{"formula": "double perovskite Cl6Cs2NaY", "xc": "DFT (PBE)", "crystal density [g/cc]": 3.02, "energy above the lowest-energy combination of other phases [meV/atom]": -19, "cohesive energy per atom [eV atom⁻¹]": 3.72}
{"formula": "CuF6Zr", "sg": "I4/m, no. 87", "xc": "r2SCAN meta-GGA", "remark": "the magnetic order is undecided", "net spin moment [Bohr magnetons per atom]": 0.00}
{"formula": "Cl6SnZr", "sg": "R-3, no. 148", "xc": "HSE06 hybrid DFT", "computed band gap E_g [eV]": 3.15}
{"formula": "Ba2LaFeS5", "sg": "Fmmm", "xc": "r2SCAN meta-GGA", "mean atomic volume [Å^3/atom]": 25.5}
{"formula": "Cl2Hg", "sg": "P-3m1, no. 164", "xc": "rev-vdW-DF2", "crystal density [g/cc]": 5.83, "observed": "Cl2Hg (Pnma): density 5.44 g/cm³"}
{"formula": "anti-Th3P4-type Gd4Sb3", "xc": "r2SCAN meta-GGA", "shear modulus G [GPa]": 35, "elastic modulus [GPa]": 89}
{"formula": "Cs2HfTe3", "sg": "Cmcm, no. 63", "case": "spin-restricted", "xc": "DFT (PBE)", "ΔH_f [eV atom⁻¹]": -1.04}
{"formula": "AlLi2MnN4", "sg": "Pc, no. 7", "xc": "r2SCAN meta-GGA", "mean atomic volume [Å^3/atom]": 10.8}
{"formula": "Be2N3P", "sg": "Cc, no. 9", "xc": "DFT (PBE)", "bulk modulus B [GPa]": 217}
{"formula": "UCo2Sn", "sg": "Fm-3m", "xc": "r2SCAN meta-GGA", "computed band gap E_g [eV]": 0.00}
{"formula": "CsCl-type BrCs", "xc": "HSE06 hybrid DFT", "computed direct band gap [eV]": 5.78, "observed": "band gap 7.3 eV"}
{"formula": "Mg2ZnBeS4", "sg": "I-4", "xc": "a fit to the RPA's screening (on r2SCAN's bands)", "range-separation parameter μ [Å⁻¹]": 1.25}
{"formula": "TlSrF5", "sg": "P4/mmm", "xc": "HSE06 hybrid DFT", "computed band gap E_g [eV]": 3.28}
{"formula": "CsMnSe3V", "sg": "Cmcm, no. 63", "xc": "r2SCAN+rVV10", "crystal density [g/cc]": 5.03, "energy above the lowest-energy combination of other phases [meV/atom]": 64, "cohesive energy per atom [eV atom⁻¹]": 4.00}
{"formula": "B4BaIr4", "sg": "P4_2/n, no. 86", "xc": "r2SCAN meta-GGA", "net spin moment [Bohr magnetons per atom]": 0.00}
{"formula": "I4K5", "sg": "C2/m, no. 12", "xc": "r2SCAN+rVV10", "ΔH_f [eV atom⁻¹]": -1.45}
{"formula": "YbNiIn2", "sg": "Cmcm", "xc": "r2SCAN meta-GGA", "crystal density [g/cc]": 9.24, "energy above the lowest-energy combination of other phases [meV/atom]": -14, "cohesive energy per atom [eV atom⁻¹]": 3.34, "DOS at E_F [per eV per atom]": 0.86}
{"formula": "MnPt", "sg": "Imma, no. 74", "xc": "r2SCAN meta-GGA", "ΔH_f [eV atom⁻¹]": -0.74}
{"formula": "Cs2Pd3Se4", "sg": "Fmmm, no. 69", "xc": "r2SCAN meta-GGA", "crystal density [g/cc]": 5.62, "energy above the lowest-energy combination of other phases [meV/atom]": -85, "cohesive energy per atom [eV atom⁻¹]": 3.51}
{"formula": "BeCl2", "sg": "I-43m, no. 217", "xc": "a fit to the RPA's screening (on r2SCAN's bands)", "range-separation parameter μ [Å⁻¹]": 1.23}
{"formula": "beta-SrSi2", "sg": "I41/amd", "xc": "r2SCAN meta-GGA", "crystal density [g/cc]": 3.51, "energy above the lowest-energy combination of other phases [meV/atom]": 14, "DOS at E_F [per eV per atom]": 0.28, "observed": "density 3.51 g/cm³ (α-ThSi2 type, high-pressure high-temperature synthesised form, X-ray diffraction)"}
{"formula": "Ni3P6Sn", "sg": "C2/c, no. 15", "xc": "r2SCAN meta-GGA", "computed band gap E_g [eV]": 0.00}
{"formula": "NaYTe2", "sg": "R3m", "xc": "r2SCAN meta-GGA", "net spin moment [Bohr magnetons per atom]": 0.00}
{"formula": "Sr5P4", "sg": "Cmce", "xc": "r2SCAN meta-GGA", "net spin moment [Bohr magnetons per atom]": 0.00}